formula; space group; method; bulk modulus K [GPa]
NaMo2O2(PO4)(P2O7); P2_1/c; r2SCAN+U; 58